{"formula": "Y₄Rh₄Si₇", "sg": "#51", "xc": "DFT-r2SCAN", "total magnetic moment per atom [μB/atom]": 0.0}